{"formula": "BaRuAs", "sg": "P4/nmm", "xc": "r2SCAN+rVV10", "states at the Fermi level [per eV per atom]": 0.62}
{"formula": "Tm2CdGe2", "sg": "P4/mbm", "xc": "r2SCAN meta-GGA", "states at the Fermi level [per eV per atom]": 0.27}
{"formula": "BiO8Pd6", "sg": "#225", "xc": "r2SCAN meta-GGA", "states at the Fermi level [per eV per atom]": 0.33}
{"formula": "Ca3Ga3Ru", "sg": "#12", "xc": "r2SCAN meta-GGA", "states at the Fermi level [per eV per atom]": 0.57}
{"formula": "Cu2InTh", "sg": "#194", "xc": "r2SCAN meta-GGA", "states at the Fermi level [per eV per atom]": 0.58}
{"formula": "Au3Ba2CuSn4", "sg": "#115", "xc": "r2SCAN meta-GGA", "states at the Fermi level [per eV per atom]": 0.40}
{"formula": "Ba3Ge4Zn4", "sg": "#71", "xc": "r2SCAN meta-GGA", "states at the Fermi level [per eV per atom]": 0.22}
{"formula": "Y3Ag3Zn8", "sg": "Immm", "xc": "r2SCAN meta-GGA", "states at the Fermi level [per eV per atom]": 0.49}
{"formula": "Ag3Cu2Sc3", "sg": "#189", "xc": "r2SCAN meta-GGA", "states at the Fermi level [per eV per atom]": 0.54}
{"formula": "P8PdTi11", "sg": "#55", "xc": "r2SCAN meta-GGA", "states at the Fermi level [per eV per atom]": 0.56}
{"formula": "La3Ni2Sn3", "sg": "#63", "xc": "r2SCAN meta-GGA", "states at the Fermi level [per eV per atom]": 0.42}
{"formula": "Cu2P4Sr", "sg": "#139", "xc": "r2SCAN meta-GGA", "states at the Fermi level [per eV per atom]": 0.25}